First-principles data

Q: What does rev-vdW-DF2 give for trigonal Pt₂SSe₂Te (P3m1, no. 156)?
A: The formation energy from the elements is 0.02 eV/atom.

Task: estimate the MS2 result for orthorhombic InAgO (Cmme, no. 67) (remark: doubtful: it includes the strain energy of another functional's geometry).
Answer: formation energy from the elements -0.31 eV/atom

Task: estimate the DFT (PBEsol) result for AuCu5Sn6 (P-3m1) (+0.75% uniaxial strain along [0001]).
Answer: atomic volume 19.0 A^3/atom

Task: estimate the DFT (PBEsol) result for trigonal Mg₄CdZnO₆ (P3̄m1, no. 164) (+1% strain applied along the [112̄0] axis).
Answer: harmonic average of the effective mass of holes over crystal directions 1.250 m0, strain energy 0.670 meV atom⁻¹ and σ (uniaxial, tension positive) 2.319 GPa

Task: estimate the DFT (PBEsol) result for tetragonal KMgSb (P4/nmm, no. 129) (biaxially strained by -3% in the (001) plane) (remark: doubtful).
Answer: harmonic average of the effective mass of holes over crystal directions 0.473 m0

Task: estimate the rev-vdW-DF2 result for trigonal TiTaAlC (P3̄m1, no. 164) (biaxially strained by -3% in the (0001) plane).
Answer: electronic density of states near the Fermi level (within about 0.2 eV) 0.282 states/eV per atom

Q: What does LDA (VWN) give for orthorhombic MgPbSn (Fmmm, no. 69)?
A: The computed bandgap energy is 0.00 eV.

Task: estimate the DFT (PBE) result for monoclinic Ag₂CuSn (Pm, no. 6) (+1.6% strain applied along the [010] axis).
Answer: atomic volume 18.0 A^3/atom